DFT results

formula	space group	functional	mean distance from the La site to its 8 nearest neighbours [Å]
LaLuTa2O8	C2	DFT-r2SCAN	2.471